DFT results

crystal, case, theory, remark, ⁷¹Ga quadrupole coupling constant (C_Q) [MHz]
low-density a-InGaZnO4 (ρ = 5.24 g/cm³), "Ga atom (bonded to 4 O at 1.81 to 1.91 Å), defect-free, melt-quenched sample 2", HSE06 on r2SCAN geometries, such values missed their lab check; a learned potential made the glass, 21.9